Ga2TeSe in R3m, at 2 GPa | SevenNet-0+D3(BJ) (machine-learned potential) | average volume per atom 26 Å³/atom
HfCo5NiGe6 (hafnium cobalt nickel germanide) in Cmm2, orthorhombic, under uniaxial strain of +0.75% in the [100] direction | SevenNet-l3i5 (machine-learned potential) | average volume per atom 13 Å³/atom